LuLi2Ag3 in P-3m1; PET-OMAD-S (machine-learned potential) (remark: doubtful: the cell and its end members may not have kept one structure); energy of mixing from LuAg5 and LuLi5 in the C2/m structure -161.0 meV/atom
LuLi4Ag in P6/mmm; PET-OMAD-S (machine-learned potential) (remark: doubtful: the cell and its end members may not have kept one structure); energy of mixing from LuAg5 and LuLi5 in the C2/m structure -55.95 meV/atom